Q: What does BEEF-vdW give for Cu-site Ca (CaCu) (site 1 of 2) in famatinite-type Cu₃AsSe₄ (1/12 substitution) (remark: doubtful: it includes the strain energy of another functional's geometry)?
A: The substitution energy is -2.7 eV.

Q: What does HSE06 give for Te-site Se (SeTe) in Th3P4-type La₃Te₄ (1/16 substitution)?
A: The substitution energy is -0.5 eV.

Q: What does PET-OMat-S (machine-learned potential) give for Ga substituting for Cu in Cu in Fm-3m (1 in 27)?
A: The substitution energy is -0.4 eV.

Q: What does r2SCAN give for Hg substituting for Ga in V2GaC in P63/mmc (1 in 8)?
A: The substitution energy is 1.2 eV.

Q: What does PBEsol give for Ga-site Cd (CdGa) in GaAl₄As₂Sb₃ in I4̄m2 (1/5 substitution)?
A: The substitution energy is 0.7 eV.

Q: What does MACE-MPA-0 (machine-learned potential) give for Cd-site Ag (AgCd) in NaCuCdS₂ in P3m1 (1/9 substitution)?
A: The substitution energy is 0.7 eV.

Q: What does optB88-vdW give for Al-site Ga (GaAl) in Pt₃Al in I4/mcm (1/8 substitution) (remark: doubtful: it includes the strain energy of another functional's geometry)?
A: The substitution energy is 1.1 eV.

Q: What does SCAN+rVV10 give for Mo-site Re (ReMo) in MoCoGa in F4̄3m (1/8 substitution) (remark: doubtful: it includes the strain energy of another functional's geometry)?
A: The substitution energy is 0.9 eV.